First-principles data

According to r2SCAN+rVV10 on rescaled PBEsol geometries, the step running along the [1-12] direction on the (110) facet of copper in Fm-3m (unreconstructed, one layer high, from the vicinal (11 9 -1) surface with terraces 10.3 Å wide) (remark: rough, as it depends on the slab's thickness; such dipoles came out smaller than the few measured ones) has a step dipole moment per period (positive if it lowers the work function) of 0.003 D.
At the ωB97M-V/SMD//B3LYP-D4 level, the second transition state in the aqueous cleavage of the Si-N bond of Si(OH)2-NH in the ring Si(OH)2NH(SiH2NH)3 (a cluster model of silicon nitride) by water (helped by H3PO4) (3 further explicit waters, etchant at 1 mol/L, associative path; at this point: H transfer) shows a Si-N Wiberg bond order (bond to the leaving group) of 0.40, an intrinsic atomic orbital charge on the central Si of 1.81 e and an intrinsic atomic orbital charge on the leaving N of -0.94 e.